DFT results

Zn2SiO4 (I-42d), Rh substituting for Si, 1 in 6 | DFT (r2SCAN) | lattice constant c 6.449 Å | mean distance from the doped site to its 4 nearest neighbours 1.911 Å | change in volume per atom 0.863 %
Al2B3GaN6 (P31m), (10-10) face, 12.8 Å slab | DFT (PBEsol) | surface energy 0.92 J/m2
CuSbS (Pnma) | hybrid DFT (HSE06) | theoretical widest gap near the Fermi level 0.710 eV | theoretical gap between filled and empty levels 0.710 eV
Br2ClHK4 (P2/m), Cl-site S, on 1 of 4 sublattice sites | hybrid DFT (HSE06) | theoretical widest gap near the Fermi level 3.619 eV | theoretical gap between filled and empty levels 1.133 eV | net spin moment of the cell 1 μB
Mg2CeSi2 (P4/mmm) | hybrid DFT (HSE06) | theoretical band gap 0.00 eV
HfRuNiZn (Pmmm), Co substituting for Ni, 1 in 8 | r2SCAN+rVV10 | density of states within about 0.4 eV of the Fermi level 0.273 states/eV per atom
Ba4BrHN2 (R-3m), (11-20) face, 6.0 Å slab | DFT (r2SCAN) | theoretical band gap 1.08 eV
CsS2SeTi (P-1), (100) face, 21.5 Å slab | DFT (PBEsol) | electron affinity 4.24 eV
GePd3 (I4/mcm), neutral Ge vacancy defect, 32-atom host supercell, Ge-rich regime | DFT (PBEsol) | defect formation energy 3.13 eV
CdZn7Te8 (Cm), Al substituting for Zn (site 6 of 7), 1 in 21 | DFT (r2SCAN) (remark: doubtful) | substitution energy 1.37 eV
Nb3WMo2 (Imma), (001) surface, 20.3 Å film | WC | work function 4.32 eV
TiMo3Te8 (Cm), neutral Ti-on-Mo antisite (site 2 of 2), 24-atom cell, from the pure elements | r2SCAN+rVV10 | defect formation energy -1.16 eV
Au2Cu2PdZn2, film with its surfaces parallel to the (001) planes, ~12 Å thick, indexed on the ordered crystal's axes, outermost Au replaced by In | hybrid DFT (HSE06) | theoretical band gap 0.00 eV
Al5Co2Ir2Ni (P2/m), (110) face, 10.6 Å slab | DFT (PBEsol) | surface energy 2.79 J/m2
AlRuZr (Cmcm) | r2SCAN+SOC (remark: doubtful: it includes the strain energy of another functional's geometry) | energy of formation -0.69 eV/atom
ReS2Se6W3 (Pm), neutral Se vacancy defect (site 5 of 6), 24-atom cell, μ_i = μ_i(pure element) | hybrid DFT (HSE06) (remark: doubtful: it includes the strain energy of another functional's geometry) | defect formation energy 1.83 eV